Compound, System, Functional, Contribution of lanthanum 6s atomic orbitals to the molecular orbital holding the excess electron in the relaxed anion [%], Contribution of lanthanum 5d atomic orbitals to the molecular orbital holding the excess electron in the relaxed anion [%], Share of the attached electron's orbital in the relaxed anion not accounted for by the isolated atoms' occupied shells [%], RMS orbital radius of the additional electron in the relaxed negative ion [Å]
gaseous LaH(NEtMe)2, name: bis(ethylmethylamido)hydridolanthanum, ωB97M-V//ωB97X-D3(BJ), 40, 24, 31, 3.1